First-principles data

| Crystal | Space group | Case | Functional | Result |
|---|---|---|---|---|
| K2NiF4 | I4/mmm | Mg substituting for Ni, 1 in 4 | DFT-r2SCAN | net spin moment of the cell 2 μB; largest spin moment on one atom 1.744 μB |
| H-LaBO3(0 1 0) slab | - | 10.3 Å slab | DFT-PBE | electron affinity 2.60 eV |